Calculated properties

Calculations on the elementary step Ti(CH3CH(CH3)O)4* → Ti(CH3CH(CH3)O)3* + CH3CH(CH3)O* on an I-precovered (4.4 nm⁻²) Si-terminated C54-TiSi2(111) slab (supercell area of 1.82 nm²) with harmonic transition-state theory on optB88-vdW//rev-vdW-DF2 (remark: the same calculation in rev-vdW-DF2 missed its lab check on clean surfaces' barriers; the surface itself rearranges; the layer rearranges into a higher form than its reference, and a lower one may exist; any barrier to entering the layer is left out; only an estimate, as no saddle converged; may be too fast, as any rise to the separated fragments isn't counted) yield a decadic logarithm of the reactive sticking coefficient at 300 °C in the absence of blocking by the layer of -6.3.
With GGA-PBEsol, we obtain for an ordered alloy with N on 1 of 8 P sites in InP [F-43m] (neutral In8P7N cell of symmetry F-43m, in shear on (111) along [11-2], other stresses relaxed) (remark: not checked against measurements; earlier instabilities weren't tested) an ideal shear strength τ_max (first peak of true stress vs. strain) of 3.51 GPa, an engineering shear strain at peak shear stress of 28 % and a relative change in theoretical shear strength compared with the undoped material of -11.6 %.
Calculations on Mo-site Mn at the commensurate MoSi2(110)/TaN(0001) heterointerface, with tetragonal MoSi2 and Ta-terminated TaN of WC type (most open Mo site, solute density 1/0.71 nm⁻², coincidence cell 4:9, twist 0.1°, ε(TaN) = 2.8%, 2.5%) with r²SCAN (remark: not checked against measurements; an idealized interface, with no sites tried inside the TaN) yield a ΔE_seg from a substitutional site in bulk MoSi2 (negative = attractive) of -0.98 eV.
With r2SCAN + T-matrix and Boltzmann transport, we obtain for hydrogen in an interstitial position (H_i) in zinc-blende aluminum antimonide (+1 charge state, excluding phonon scattering by free carriers) (remark: this method missed its lab check on dopants that give free carriers; the defect's scattering is probably a little low; rough, as an atom is too loosely held to be harmonic) a threshold defect concentration (10% decrease in lattice thermal conductivity κ_lat, 300 K) of 1.3e+19 per cm³ and a threshold defect concentration (50% decrease in lattice thermal conductivity κ_lat, 300 K) of 1.9e+20 per cm³.
Calculations on Te on As's site next to interstitial H in zinc-blende GaAs [F-43m] (charge 0) with r²SCAN (remark: such values missed their lab check, which had only other elements; one k-point can split like atoms by about 0.3 eV) yield an initial-state Ga 2p BE shift vs. pristine bulk (one atom, 0.8 Å from defect center) of -0.77 eV, a Ga 2p binding-energy shift from the defect-free crystal in the initial-state approximation (average of 3 atoms 3.9 Å from the defect center) of -0.13 eV and a Ga 2p binding-energy shift from the defect-free crystal in the initial-state approximation (average of 3 atoms 4.2 Å from the defect center) of 0.17 eV.
Calculations on Si-C bond breaking by acid hydrolysis (H3O⁺, aqueous) in the Si(OH)3-CH3 cluster model of a low-dielectric-constant organosilicate (no extra explicit H2O, [etchant] = 1 M, direct route, no adduct) with DLPNO-CCSD(T)/CBS//B3LYP-D4 plus ωB97M-V/SMD solvation (remark: this method missed its lab check; a structure keeps a stray imaginary mode; with so few waters the barrier may be far off) yield an overall free-energy barrier ΔG‡ (25 °C, largest climb from the reactants or any earlier minimum) of 134.1 kJ/mol and a common logarithm of the transition-state theory (TST) rate per bond per second in 1 molar etchant at 25 °C of -10.7.
Calculations on the reaction HfF4* + H* → HfF3* + HF* on Si-terminated HfSi(210) (axes b < c < a) with RPBE//rev-vdW-DF2 (remark: this method puts whole depositions too far uphill) yield a ΔE_rxn (species adsorbed separately) of 1.46 eV.
Calculations on Ru(CH2C(CH)CH2)(CO)3 adsorbed on Al/Ru-terminated RuAl(110) with r2SCAN+rVV10//rev-vdW-DF2 (remark: the same calculation in rev-vdW-DF2 missed its lab check; a ligand is bound by another atom than usual; the slab's lower magnetic state isn't used) yield a formation energy ΔEf with respect to solid ruthenium and gaseous CH4, H2O and H2 of 6.94 eV.
Calculations on a Ga atom (bonded to 4 O at 1.83 to 1.88 Å) (the lower in coupling of 2 such) in a-Ga2O3 (pristine, quenched model 6) with r²SCAN (remark: such values missed their lab check; a learned potential made the glass) yield a gallium-71 quadrupolar coupling C_Q of 8.2 MHz and an asymmetry ηQ of the quadrupole coupling tensor of 0.47.
Calculations on the gas-phase ligand-exchange reaction ZrF4 + GeH4 → ZrHF3 + GeH3F with collision-limit rate theory on PBE0-D3(BJ)//ωB97X-D3(BJ) (remark: not checked against measurements; no saddle was found, and the real rate may be far lower) yield a decadic logarithm of an upper limit on the reaction rate constant in cm³ per molecule per second at 100 °C in the high-pressure limit of -31.7, a decadic logarithm of an upper limit on the reaction rate constant in cm³ per molecule per second at 200 °C in the high-pressure limit of -26.7, a decadic logarithm of an upper limit on the reaction rate constant in cm³ per molecule per second at 300 °C in the high-pressure limit of -23.4 and a decadic logarithm of an upper limit on the reaction rate constant in cm³ per molecule per second at 400 °C in the high-pressure limit of -21.1.
With LAK on r2SCAN geometries, we obtain for a Ga atom (bonded to 4 O; 3.70 Å from the defect) at an O vacancy (charge +2; the missing O was bonded to 1 In, 1 Ga and 1 Zn; nearest metals In at 2.1 Å, Ga at 2.4 Å, Zn at 2.7 Å, Ga at 3.6 Å and Ga at 3.7 Å) in amorphous InGaZnO4 (cooled at 3 K/ps) (remark: such values missed their lab check; a learned potential made the glass; includes a lasting rearrangement of the glass) a gallium-71 quadrupolar coupling C_Q of 12.7 MHz.
Calculations on Si-N bond breaking in silicon nitride (modeled by the cluster Si(OH)F2-NHSiH3) by an aqueous etchant of HF plus HCl (associative route in 1 M pre-associated etchant with 3 extra explicit solvent waters) with ωB97M-V/SMD//B3LYP-D4 (remark: this method missed its lab check; no saddle was found, so a constrained structure stands in for it) yield a ΔG(isolated reactants → transition state 2) for cleavage of the Si–N bond at 25 °C of -8.9 kJ/mol.
With RPBE//rev-vdW-DF2, we obtain for the reaction Co(acac)2* → Co(CH3C(O)CHC(CH2)O)(acac)* + H* on Si-terminated CoSi2(111) precovered with 8.1 H per nm² (1.49 nm² cell, acac: acetylacetonate) (remark: the layer has a lower arrangement that the search missed; the reactant is unbound in this method, so this means little) a reaction barrier measured from the adsorbed reactant of 0.54 eV.
Calculations on wurtzite-type GaN with chromium substituted on 4.17% of the cation sites (fully relaxed Ga46Cr2N48 supercell, one special quasi-random structure) with HSE (remark: this method missed its lab check) yield a calculated Eg (counting any defect levels) of 1.96 eV.
Calculations on the F-43m GaSb host with silicon incorporated at 1.56% of the gallium lattice positions (2.7×10²⁰ cm⁻³) (periodically arranged neutral impurities, cell dimensions from r2SCAN+rVV10 for the undoped crystal, no spin-orbit interaction) with r²SCAN (remark: the same calculation in HSE06 missed its lab check; the sampled k-points may miss some valleys) yield a Fermi level relative to the valence band maximum of 0.909 eV, a doping-induced increase in optical bandgap of 0.434 eV, an electron conductivity effective mass of 0.158 m₀ and a plasma energy Ep without background dielectric screening of 1.55 eV.
With LAK on r2SCAN geometries, we obtain for a Zn atom (with a share of the trapped electrons; neighbours O at 1.99, 2.03 and 2.10 Å; nearest metal Ga at 2.46 Å; 1.85 Å from the defect) at an O vacancy with one H 2.2 Å away (charge -1; as H on metal; the missing O was bonded to 2 Ga and 1 Zn; the metals nearest to the vacant site are Ga at 1.2 Å, Zn at 1.9 Å, Ga at 2.4 Å, Ga at 2.7 Å and Zn at 3.1 Å) in amorphous ternary oxide containing gallium and zinc in a mole ratio of 2 to 1 (remark: such values missed their lab check; a learned potential made the glass; metals trap two of the electrons) a C_Q(⁶⁷Zn) of 20.1 MHz and an asymmetry ηQ of the quadrupole coupling tensor of 0.22.
With detailed balance with unit sticking on r2SCAN+rVV10//rev-vdW-DF2, we obtain for AlH2(acac) adsorbed on Co(0001) (acac: acetylacetonate) (remark: the same calculation in rev-vdW-DF2 missed its lab check on binding energies; some starts fell apart, so it may be short-lived) a log10 k_des(200 °C) in s⁻¹ of -2.1, a log10 k_des(300 °C) in s⁻¹ of 1.6 and a log10 k_des(400 °C) in s⁻¹ of 4.2.
With ωB97M-V/C-PCM//B3LYP-D4, we obtain for Si–Ge bond cleavage in Si(GeH3)(OH)2-GeH3 (SiGe cluster model) by HF with HCl in aqueous solution (associative route in 1 M pre-associated etchant with 3 extra explicit solvent waters) (remark: this method missed its lab check; in ωB97M-V/SMD it lies below a neighboring minimum, so is no barrier from that side) a ΔG(separated reactants → TS2) at 25 °C with 2 H transfers in TS2 of 68.0 kJ/mol and a Gibbs free energy change at 25 °C from the separated reactants to transition state 4 (in which 2 H transfers occur) of 64.5 kJ/mol.
Calculations on one argon atom introduced into the amorphous WSi2 structure (in one cell, at the highest saddle of the easiest endless path, with nearby atoms W 2.53, Si 2.72, Si 2.76, W 2.78 Å away, without zero-point energy) with RPBE on rescaled r2SCAN geometries (remark: not checked against measurements; for H in metallic glasses such barriers are mostly above the measured ones; a learned potential made the glass) yield a permeation barrier per Ar atom with respect to Ar gas of 8.33 eV.
With HSE06 on r2SCAN+rVV10 geometries, we obtain for wurtzite-type Zn0.67Mg0.33O with calcium substituted on 8.33% of the cation sites (fully relaxed Zn28Mg16Ca4O48 supercell, one special quasi-random structure) (remark: this method missed its lab check) a calculated Eg (counting any defect levels) of 3.47 eV.
With RPBE//r2SCAN+rVV10, we obtain for the reaction O-H* + AlMe2Cl → O-AlMeCl* + CH4 (first ligand exchange) on hydroxylated monoclinic ZrO2(-111), with 4.5 bridging OH per nm² (1.33 nm² cell) (remark: not checked against measurements) an adsorption energy before reaction (negative if bound) of -1.26 eV.
With r2SCAN on r2SCAN+rVV10 geometries, we obtain for one He atom in La2O3 (amorphous) (guest in the most stable position of one cell, its centre 2.68 Å from the nearest atom of the empty glass, nearest guest–host pair He–O at 2.75 Å) (remark: not checked against measurements; a learned potential made the glass) an insertion energy (from the gas phase, negative when bound) of 0.17 eV.
With r2SCAN+rVV10, we obtain for Ru(EtCp)2 adsorbed on Ge(100)-(2×1), with one OH and one H on each dimer, and every OH on the same side of the row (molecularly adsorbed at 0.78 per nm²) a shortest nonbonded Ru···H distance between adsorbate Ru and surface H of 2.63 Å and a largest Ru-C bond length change upon adsorption of 0.021 Å.
Calculations on boron on the oxygen site (BO) in inverse spinel zinc orthostannate [#91] (at the 8d position surrounded by 2 Zn and 2 Sn atoms at 2.11 Å on average) with r2SCAN with HSE06 band edges (remark: a lower state may be missing; an unsure finite-size correction; the host's gap may be too narrow; the carriers probably lie mostly on the host's atoms) yield a (3+/5+) CTL above the VBM of 1.41 eV and a (3+/5+) CTL below the CBM of 1.86 eV.
With rev-vdW-DF2, we obtain for an ordered monolayer of the carboxylic acid C13H10O2 (R-COOH → RCOO* + ½ H2, R = biphenyl-4-yl) on (110) face of bare tantalum (packing density 5.21 molecules/nm², 2 per supercell) (remark: this kind of calculation missed its lab check; a carboxylate has bent over, and binds through its carbon too) a molecular layer thickness, taken as the vertical distance from the uncoated surface's top atom to the layer's top atom, H not counted of 10.5 Å.
With r²SCAN, we obtain for the germanium–silicon complex (GeIn–SiIn) in bixbyite indium(III) oxide [#206] (defect charge +2, C1 point symmetry) an average distance between the defect Si atom and 4 neighboring O atoms of 1.688 Å and a total spin moment m_spin of 0 Bohr magnetons.
With r²SCAN, we obtain for O_i point defect near the interface of a-Al2O3 on a-SiO2 (in a-Al2O3, 2.6 Å from interface 1, bonded to 1 Al + 1 Si for q = +1 and 1 Al + 1 Si for q = -2) (remark: one site in one model; includes a wider rearrangement of the stack; the defect moves or rebonds away from this site; not converged with the cell's size; its depth differs with its charge; the same calculation in HSE06 missed its lab check) an effective correlation energy U_eff at charge state 0 of -0.50 eV.
With detailed balance with unit sticking on rev-vdW-DF2, we obtain for SiCl3N(C(CH3)(NCH3))(CH3) on the NiSi(010) surface terminated by both Ni and Si (axes b < a < c) (remark: this method missed its lab check on binding energies; a lower, chelated state may have been missed) a log10 k_des(200 °C) in s⁻¹ of 2.9, a log10 k_des(300 °C) in s⁻¹ of 5.9 and a log10 k_des(400 °C) in s⁻¹ of 8.0.
With HSE06-D3(BJ)//r2SCAN+rVV10, we obtain for the ligand transfer F* + BBr3 → Br* + BFBr2, which hands Br to a top Sc atom (originally bonded to 5 F) on ScF3(100) at its fivefold site (1.62 nm² supercell) (remark: not checked against measurements) an adsorption energy before reaction (negative if bound) of -1.47 eV, a reaction energy from the separated reactants to the separated products of -0.68 eV, a reaction energy with products still adsorbed, relative to the separated reactants of -2.10 eV and an E_des of the gaseous product of 1.42 eV.
Calculations on F on O's site in amorphous Ga-Zn oxide (Ga:Zn = 1:5) (at an O site originally bonded to Zn at 1.82 Å, Zn at 2.05 Å, Zn at 2.12 Å, Zn at 2.18 Å) with HSE06 (relaxed in HSE06) (remark: a learned potential made the glass; not checked against measurements; one site in one model) yield a Fermi level, counted upwards from the conduction band minimum, at which the ion takes two electrons and parts into a neutral O vacancy and a distant ion (charge +1) of 0.15 eV.
With HSE, we obtain for O_i near the SiO2/Al0.25Ga0.75N interface, both polar faces of Al0.25Ga0.75N (0.5 Å into the amorphous SiO2 from interface 2, the N face, (000-1), of Al0.25Ga0.75N against SiO2, bonded to 1 Ga + 1 Si at charge +2, bonded to 1 Ga + 1 Si at charge -2) (remark: one site in one model; includes a wider rearrangement of the stack; the defect moves or rebonds away from this site; not converged with the cell's size; this method missed its lab check; includes rebonding) a vertical charge transition level above the Al0.25Ga0.75N VBM (charge +2 → +1) of 1.94 eV, an energy gained by relaxing the defect in charge state +1 from the geometry of charge state +2 of 1.57 eV and a ΔQ between the relaxed geometries of charge states +2 and +1 of 9.5 amu^½ Å.
With HSE06-D3(BJ) on r2SCAN+rVV10 geometries, we obtain for a bilayer of SnSSe (S-Sn-Se from the bottom) on GaSe sliding from AbbA BaC to AbbA CbA stacking (stacking order: bottom → top, anions: uppercase, in-plane lattices: strained to match) (remark: not checked against measurements) a change in the vacuum-to-vacuum electric potential difference, top minus bottom of 1.6 mV and a 2D ferroelectric polarization (half the magnitude of the out-of-plane dipole change per area on switching) of 0.007 pC/m.